Simulation summary

crystal; space group; case; theory; result
monoclinic Ge4SSe3; #6; +3.6% [100] uniaxial strain, lateral dimensions fixed; rVV10; "E_strain 3.181 meV/atom; uniaxial stress (+ tensile, − compressive) 1.108 GPa"
GeSb2Te4; R-3m; -1.5% uniaxial strain along [1-100]; MACE-MPA-0 (machine-learned potential); "E_strain 0.606 meV/atom; uniaxial stress (+ tensile, − compressive) -0.420 GPa"
cubic BaTiO3; #221; [110] axis strained uniaxially by -0.5%; PW91+U; "E_strain 0.336 meV/atom; uniaxial stress (+ tensile, − compressive) -1.362 GPa"
Ti2NbCN2; Amm2; +0.5% biaxial strain in the (100) plane; PET-OMAD-S (machine-learned potential); "E_strain 0.984 meV/atom; average in-plane stress (tensile positive) 3.067 GPa"
monoclinic WGeSi2O8; #12; [010] axis strained uniaxially by +1%; GGA-PBE; "E_strain 1.093 meV/atom; uniaxial stress (+ tensile, − compressive) 3.724 GPa"
Ga5Al3P4As4; R3m; +2% biaxial strain in the (10-10) plane, other dimensions held; MACE-MPA-0 (machine-learned potential); "E_strain 9.918 meV/atom; average in-plane stress (tensile positive) 3.419 GPa"
TiO2-II; #60; [001] axis strained uniaxially by -0.5%; GGA-PBEsol; "E_strain 0.203 meV/atom; uniaxial stress (+ tensile, − compressive) -1.306 GPa"
monoclinic W3MoS2Se6; #6; [010] axis strained uniaxially by +3%; PET-MAD-S 1.6+D3(BJ) (machine-learned potential); "E_strain 10.47 meV/atom; uniaxial stress (+ tensile, − compressive) 5.384 GPa"